vacancy-ordered double perovskite cesium hexaiodotellurate (biaxial ε_∥ = +1.6%, (001) plane) was studied in GGA-PBEsol, where its crystallographic density D_x equals 4.836 g cm⁻³, its mean nearest-neighbour distance equals 3.194 Å, its minimum first-shell distance around Te equals 2.930 Å, its longest Te bond length in the first coordination shell equals 2.938 Å and its lattice strain perpendicular to the (001) planes equals -1.760 %. In experiments on unstrained Cs2TeI6 (cubic, Fm-3m), the density is 4.7 g/cm³. In (Im-3m) was studied in GGA-PBEsol, where its density of electronic states g(E) within roughly 0.4 eV on either side of the Fermi level equals 0.470 states/eV per atom, its elastic modulus C11 equals 41.68 GPa, its elastic modulus C12 equals 45.48 GPa, its elastic modulus C44 equals 10.39 GPa and its highest Gamma-point phonon wavenumber of the calculated cell equals 90.81 1/cm. zinc-blende boron nitride (-1% axial strain in the [110] direction) was studied in GW (G₀W₀@PBE), where its theoretical electronic band gap equals 5.98 eV. Experimentally, unstrained BN (zincblende, F-43m) has a band gap of 6.4 eV (300 K). rhombohedral ZnInAlO4 (R3m, #160) was studied in GGA-PBEsol (remark: without LO-TO splitting), where its highest Γ-point phonon frequency equals 675 1/cm.